Calculations on Nb on Ru's site next to a vacancy of Ru in hcp Ru [P63/mmc] (in the lowest form on its migration path) with PBEsol (remark: a rival form or path lies close; this method missed its lab check) yield a relaxation volume ΔV$_{rel}$ of -0.5 Å^3. Calculations on a K$_\text{i}$ center in baddeleyite-type hafnium oxide (in the lowest form on its migration path) with HSE06 (remark: a rival form or path lies close; not checked against measurements) yield a relaxation volume at charge +1, Fermi level at the top of the valence band of 14.0 Å^3 and a ΔV$_{rel}$ (q = +1, E$_{F}$ = E$_{C}$) of 14.1 Å^3. Calculations on Zn on Ti's site next to a vacancy of Ti in C54 TiSi2 [Fddd] (in the lowest form on its migration path) with r2SCAN (remark: not checked against measurements) yield a relaxation volume ΔV$_{rel}$ of -1.8 Å^3. Calculations on the O$_\text{i}$–H$_\text{i}$ center in 4H-silicon carbide [P6$_{3}$mc] (in its lowest form at each charge) with HSE06 (remark: not checked against measurements) yield a relaxation volume at charge -1, Fermi level at the top of the valence band of 12.5 Å^3, a ΔV$_{rel}$ (q = -1, E$_{F}$ = E$_{C}$) of 12.1 Å^3, a dΔE_f/dε for (001) in-plane biaxial strain (positive in tension), q = -1, ε$_{F}$ = 0 at the VBM of -348 meV/%, a minimum ∂E$_{form}$/∂ε over orientations, uniaxial tension along [100] with lateral relaxation, charge state -1, Fermi level at E$_{v}$ of -197 meV/% and a max. dE_f/dε over orientations (uniaxial stress ∥ [100], tensile ε > 0, q = -1, E$_{F}$ = E$_{VBM}$) of -20 meV/%. Calculations on a Pt$_\text{Ag}$ center in Ag (silver) [Fm$\bar{3}$m] with RPBE (remark: the same calculation in PBEsol missed its lab check) yield a relaxation volume ΔV$_{rel}$ of -4.6 Å^3, a biaxial strain coefficient of the formation energy, (111) plane, tensile strain positive of 24 meV/% and a strain coefficient of the formation energy for uniaxial stress along [100], tension positive of 3 meV/%. Calculations on a B$_\text{i}$ center in ZrSiO$_{4}$ (zirconium silicate) [I4$_{1}$/amd] (in the lowest form on its migration path) with HSE06 (remark: not checked against measurements) yield a relaxation volume at charge +3, Fermi level at the top of the valence band of 5.2 Å^3 and a ΔV$_{rel}$ (q = +3, E$_{F}$ = E$_{C}$) of 18.4 Å^3. With DD-r²SCAN, we obtain for the Mg$_\text{Ga}$–C$_\text{O}$ center in monoclinic gallium oxide (in its lowest form at each charge) (remark: the pair may not be bound; not checked against measurements) a relaxation volume at charge -1, Fermi level at the top of the valence band of 8.8 Å^3, a ΔV$_{rel}$ (q = -1, E$_{F}$ = E$_{C}$) of 1.6 Å^3, a dΔE_f/dε for (001) in-plane biaxial strain (positive in tension), q = -1, ε$_{F}$ = 0 at the VBM of -334 meV/% and a strain derivative of the defect formation energy under uniaxial tension along [100], charge state -1, Fermi level at the VBM of -146 meV/%. With PBEsol, we obtain for the V$_\text{W}$–Sn$_\text{W}$ center in W (tungsten) [Im$\bar{3}$m] (in the lowest form on its migration path) (remark: this method missed its lab check) a relaxation volume ΔV$_{rel}$ of -2.2 Å^3. Calculations on interstitial Pt in wurtzite GaN [P63mc] (in its lowest form at each charge) with DD-r²SCAN (remark: not checked against measurements) yield a relaxation volume at charge +2, Fermi level at the top of the valence band of 22.7 Å^3, a ΔV$_{rel}$ (q = +2, E$_{F}$ = E$_{C}$) of 34.7 Å^3, a dΔE_f/dε for (001) in-plane biaxial strain (positive in tension), q = +2, ε$_{F}$ = 0 at the VBM of -457 meV/%, a minimum ∂E$_{form}$/∂ε over orientations, uniaxial tension along [100] with lateral relaxation, charge state +2, Fermi level at E$_{v}$ of -157 meV/% and a max. dE_f/dε over orientations (uniaxial stress ∥ [100], tensile ε > 0, q = +2, E$_{F}$ = E$_{VBM}$) of -148 meV/%. Calculations on a Mn$_\text{Al}$ center in wurtzite aluminum nitride (in its lowest form at each charge) with DD-r²SCAN (remark: not checked against measurements) yield a relaxation volume of the defect with charge 0 of 3.0 Å^3, a biaxial strain coefficient of the formation energy, (001) plane, tensile strain positive, charge state q = 0 of -135 meV/% and a strain coefficient of the formation energy for uniaxial stress along [100], tension positive, charge state q = 0 of -48 meV/%. With HSE06, we obtain for a F$_\text{i}$ center in alpha-quartz silica [P3$_{2}$21] (in the lowest form on its migration path) (remark: a rival form or path lies close; not checked against measurements) a relaxation volume at charge -1, Fermi level at the top of the valence band of 29.4 Å^3 and a ΔV$_{rel}$ (q = -1, E$_{F}$ = E$_{C}$) of 12.6 Å^3. With r2SCAN, we obtain for a Zr$_\text{Si}$ center in CoSi$_{2}$ (cobalt disilicide) [Fm$\bar{3}$m] an Ω$_{rel}$ (supercell size: 192 sites) of 13.0 Å^3, a d$_{min}$(defect–Co) of 2.41 angstrom and a Bader charge on the Zr point-defect atom of 1.52 e. With r2SCAN, we obtain for a Si$_\text{i}$ center in β-silicon nitride [P6$_{3}$/m] (in its lowest form at each charge) (remark: not checked against measurements) a relaxation volume at charge +1, Fermi level at the top of the valence band of 4.6 Å^3 and a ΔV$_{rel}$ (q = +1, E$_{F}$ = E$_{C}$) of 6.9 Å^3. Calculations on a Mn$_\text{Ta}$ center in Ta (tantalum) [Im$\bar{3}$m] with RPBE (remark: the same calculation in PBEsol missed its lab check) yield a relaxation volume ΔV$_{rel}$ of -7.5 Å^3, a biaxial strain coefficient of the formation energy, (110) plane, tensile strain positive of 87 meV/% and a strain coefficient of the formation energy for uniaxial stress along [100], tension positive of 21 meV/%. With r2SCAN, we obtain for a Ru$_\text{Al}$ center in Al$_{3}$Nb (niobium trialuminide) [I4/mmm] (the 2b Al site, D022 structure) an Ω$_{rel}$ (supercell size: 256 sites) of 0.7 Å^3, a d$_{min}$(defect–Nb) of 2.74 angstrom and a Bader charge on the Ru point-defect atom of -1.80 e. Calculations on the H$_\text{i}$–F$_\text{i}$ center in diamond cubic silicon [Fd$\bar{3}$m] (in its lowest form at each charge) with HSE06 yield a relaxation volume of the defect with charge 0 of 15.2 Å^3, a biaxial strain coefficient of the formation energy, (001) plane, tensile strain positive, charge state q = 0 of -117 meV/%, a minimum ∂E$_{form}$/∂ε over orientations, uniaxial tension along [110] with lateral relaxation, charge state 0 of -94 meV/% and a dE_f/dε for uniaxial stress ∥ [110] (ε > 0 in tension, q = 0, max. over orientations) of -16 meV/%. Calculations on the H$_\text{i}$–V$_\text{Hf}$ center in zircon-type hafnium silicate (in its lowest form at each charge) with r2SCAN (remark: not checked against measurements) yield a relaxation volume at charge -1, Fermi level at the top of the valence band of 4.0 Å^3, a ΔV$_{rel}$ (q = -1, E$_{F}$ = E$_{C}$) of 0.0 Å^3, a dΔE_f/dε for (001) in-plane biaxial strain (positive in tension), q = -1, ε$_{F}$ = 0 at the VBM of -11 meV/%, a minimum ∂E$_{form}$/∂ε over orientations, uniaxial tension along [100] with lateral relaxation, charge state -1, Fermi level at E$_{v}$ of -61 meV/% and a max. dE_f/dε over orientations (uniaxial stress ∥ [100], tensile ε > 0, q = -1, E$_{F}$ = E$_{VBM}$) of 51 meV/%. Calculations on the V$_\text{P}$–V$_\text{In}$ center in zinc-blende indium phosphide (in its lowest form at each charge) with HSE06 yield a relaxation volume of the defect with charge 0 of -1.3 Å^3, a biaxial strain coefficient of the formation energy, (001) plane, tensile strain positive, charge state q = 0 of 5 meV/%, a minimum ∂E$_{form}$/∂ε over orientations, uniaxial tension along [110] with lateral relaxation, charge state 0 of -8 meV/% and a dE_f/dε for uniaxial stress ∥ [110] (ε > 0 in tension, q = 0, max. over orientations) of 13 meV/%. Calculations on interstitial N in NiSi2 [Fm-3m] with r2SCAN (remark: the real crystal may never be dilute in its defects) yield an Ω$_{rel}$ (supercell size: 192 sites) of 12.2 Å^3, a d$_{min}$(defect–Si) of 1.67 angstrom and a Bader charge on the N point-defect atom of -2.08 e. With r2SCAN, we obtain for H trapped at a vacancy of Al in TiAl [P4/mmm] (H next to 4 Ti) (remark: run without spin, though r2SCAN would give the crystal moments; rough, from a coarse k-mesh) a relaxation volume ΔV$_{rel}$ of -3.5 Å^3. Calculations on Mn on Nb's site next to a vacancy of Nb in Nb [Im-3m] (in the lowest form on its migration path) with PBEsol (remark: this method missed its lab check) yield a relaxation volume ΔV$_{rel}$ of -15.5 Å^3. Calculations on a Fe$_\text{Ga}$ center in InGaZnO$_{4}$ (IGZO) [P2/m] (with its cations ordered, in its lowest form at each charge) with HSE06 (remark: not checked against measurements) yield a relaxation volume of the defect with charge 0 of 1.5 Å^3. Calculations on Ge on Ti's site in rock-salt TiC [Fm-3m] with RPBE (remark: not checked against measurements) yield a relaxation volume ΔV$_{rel}$ of 0.9 Å^3, a biaxial strain coefficient of the formation energy, (001) plane, tensile strain positive of -20 meV/% and a strain coefficient of the formation energy for uniaxial stress along [100], tension positive of -8 meV/%. Calculations on the V$_\text{Al}$–Ge$_\text{Al}$ center in alpha-alumina [R$\bar{3}$c] (in the lowest form on its migration path) with r2SCAN (remark: a rival form or path lies close; not checked against measurements) yield a relaxation volume at charge -2, Fermi level at the top of the valence band of 5.8 Å^3 and a ΔV$_{rel}$ (q = -2, E$_{F}$ = E$_{C}$) of -10.1 Å^3.